Computed values

DFT (PBEsol) predicts that Hg substituting for Au in KAuSe [Cmcm] (1 in 8) has a substitutional energy of 0.97 eV.

DFT (PBEsol) gives Al<sub>8</sub>Ge [I4/mmm, tetragonal] (remark: doubtful) an electronic density of states near the Fermi level (within about 0.4 eV) of 0.443 states/eV per atom.

hybrid DFT (HSE06) predicts that neutral K on the Rb site (site 1 of 2) in I4KRb2Tl [P2/m] (32-atom cell) has a calculated largest energy gap near the Fermi level of 4.248 eV and a calculated HOMO-LUMO energy gap ΔE<sub>HL</sub> of 4.248 eV.

DFT (PBEsol) predicts that a (100)-oriented CrRu<sub>3</sub> surface [Pmmn, orthorhombic] (thickness t = 8.4 Å) has a surface energy σ of 2.79 J/m².

MACE-MPA-0 (machine-learned potential) predicts that Ba2ZrMnO6 [Fm-3m] (remark: not the ground state) has a V/N of 13.8 Å³ per atom.

r2SCAN+D3(BJ) gives a Te substitutional on I (Te<sub>I</sub>) (next to 2 Cd) in ordered Cd<sub>0.5</sub>Zn<sub>0.5</sub>I<sub>2</sub> [P-4m2, tetragonal] (site fraction 1/16) a total spin magnetic moment of the cell of 1 Bohr magnetons and a max. atomic spin moment m<sub>s</sub> of 0.527 Bohr magnetons.

PBE0 predicts that a Sb substitutional on Se (Sb<sub>Se</sub>) (site 1 of 2) in Mo<sub>2</sub>VSe<sub>2</sub>Te<sub>4</sub> [P3m1, trigonal] (site fraction 1/8) has a calculated largest energy gap near the Fermi level of 0.845 eV, a calculated HOMO-LUMO energy gap ΔE<sub>HL</sub> of 0.845 eV, a total spin magnetic moment of the cell of 3 Bohr magnetons and a max. atomic spin moment m<sub>s</sub> of 1.349 Bohr magnetons.

DFT (PBEsol) gives a (0001)-oriented VSn<sub>2</sub> surface [P6<sub>2</sub>22, hexagonal] (thickness t = 9.7 Å) (remark: doubtful) a mean distance to the closest neighbouring atom of 2.790 Å, a film thickness (nucleus to nucleus) of 7.644 Å and a smallest interatomic separation of 2.713 Å.

DFT (PBEsol) predicts that the neutral Ir vacancy (V<sub>Ir</sub>) in Ca<sub>2</sub>IrCuN [P4/mmm, tetragonal] (30-site supercell) has an electronic density of states near the Fermi level (within about 0.4 eV) of 0.385 states/eV per atom.

hybrid DFT (HSE06) predicts that a (110)-oriented Mg<sub>2</sub>Sc<sub>3</sub>Ni<sub>2</sub> surface [Cmmm, orthorhombic] (thickness t = 10.8 Å) has an electronic density of states near the Fermi level (within about 0.2 eV) of 0.588 states/eV per atom, a spin polarisation near the Fermi level of 14.86 % and a max. atomic spin moment m<sub>s</sub> of 0.648 Bohr magnetons.

HISS predicts that a (100)-oriented Ca<sub>2</sub>CdBi<sub>2</sub> surface [Cmc2<sub>1</sub>, orthorhombic] (thickness t = 9.5 Å) has a CBM depth below vacuum of 3.51 eV.

DFT (PBEsol) predicts that La<sub>3</sub>Y<sub>5</sub>Ge<sub>3</sub>Se<sub>5</sub> [Cm, monoclinic] has an electronic density of states near the Fermi level (within about 0.4 eV) of 0.313 states/eV per atom and a ΔE<sub>mix</sub> vs. R-3m La<sub>8</sub>Ge<sub>3</sub>Se<sub>5</sub> and R-3m Y<sub>8</sub>Ge<sub>3</sub>Se<sub>5</sub> of 37.03 meV atom⁻¹.

DFT (r2SCAN) gives neutral antisite In on the Ag sublattice (In<sub>Ag</sub>) in AgCuIn<sub>4</sub> [Cccm, orthorhombic] (36-site supercell) a mean outward NN displacement Δr around the defect of 0.087 Å and a largest host-atom relaxation distance of 0.125 Å.

DFT (PBEsol) gives a (11-20) slab of BaAuSn (thickness ~12 Å, Ge replacing the outermost Sn atoms) a mean distance to the closest neighbouring atom of 2.876 Å, a height difference Δz between the highest and lowest atoms of 9.626 Å and a substituent–host nearest-neighbor distance in the film of 2.532 Å.

PET-MAD-S 1.6 (machine-learned potential) gives a (010)-oriented BeHg<sub>4</sub>Te<sub>5</sub> surface [Cm, monoclinic] (thickness t = 6.7 Å) a surface energy σ of 0.22 J/m².

r2SCAN+D3(BJ) gives Si substituting for In in CaZnIn [Pnma] (1 in 8) a substitutional energy of 0.19 eV.

MACE-MPA-0+D3(BJ) (machine-learned potential) gives Li<sub>4</sub>Sn<sub>2</sub>S<sub>5</sub>O [Cm, monoclinic] an enthalpy of formation of -1.13 eV/atom.

PET-OMAD-S (machine-learned potential) gives P substituting for Si (next to 1 C) in GeSi6C [Amm2] (1 in 24) a substitutional energy of 0.30 eV.

hybrid DFT (HSE06) gives a neutral As-on-In antisite (next to 3 As and 1 P) in InAl2PAs2 [P3m1] (48-atom cell) a calculated largest energy gap near the Fermi level of 0.930 eV and a calculated HOMO-LUMO energy gap ΔE<sub>HL</sub> of 0.930 eV.

r2SCAN+rVV10 gives a Pb substitutional on Au (Pb<sub>Au</sub>) in NbAu<sub>2</sub> [P6/mmm, hexagonal] (site fraction 1/18) (remark: doubtful: it includes the strain energy of another functional's geometry) a substitutional energy of 2.06 eV.

hybrid DFT (HSE06) gives an As substitutional on S (As<sub>S</sub>) (site 2 of 2) in ordered Cd<sub>0.5</sub>Hg<sub>0.5</sub>S [Pmc2<sub>1</sub>, orthorhombic] (site fraction 1/16) a calculated largest energy gap near the Fermi level of 0.974 eV and a calculated HOMO-LUMO energy gap ΔE<sub>HL</sub> of 0.000 eV.

DFT (r2SCAN) gives a (11-20)-oriented Hf<sub>4</sub>C<sub>2</sub>AsS surface [P-6m2, hexagonal] (thickness t = 8.4 Å) a surface energy σ of 2.33 J/m².

PBEsol+DMFT predicts that Fe3Co3Pt2 [Fmmm] has a largest persistent d-electron local moment in the paramagnet of 2.266 Bohr magnetons and a largest instantaneous d-shell magnetic moment of 2.630 Bohr magnetons.

hybrid DFT (HSE06) gives an In substitutional on Au (In<sub>Au</sub>) in BaAuGe [P2<sub>1</sub>3, cubic] (site fraction 1/8) a substitutional energy of 0.72 eV.